- AsN4S4F5 (P2_1/m): r2SCAN+rVV10 zz component of the As electric-field-gradient tensor in its principal axis system -2.53 ×10²¹ V/m², quadrupole asymmetry parameter for arsenic 0.03, magnitude of e²qQ/h at the As site 19.1 MHz, highest As NQR frequency 9.53 MHz
- PuO(CO3) (P63/mmc): r2SCAN meta-GGA conduction-band effective mass parallel to the ab plane 31 m_0, electron effective mass me* along the c direction 4.7 m_0